Simulation summary

amorphous InGaZnO4, O atom (bonded to 1 In and 3 Zn; 2.84 Å from the defect) at an O vacancy holding one H (charge +1; as H on metal; the missing O was bonded to 1 Ga and 2 Zn; nearest metals Zn at 1.9 Å, Zn at 2.1 Å, Ga at 2.1 Å, Zn at 2.8 Å and In at 3.3 Å)
functional: LAK on r²SCAN geometries
remark: such values missed their lab check; a learned potential made the glass; includes a lasting rearrangement of the glass
¹⁷O quadrupolar coupling constant C_Q: -1.33 MHz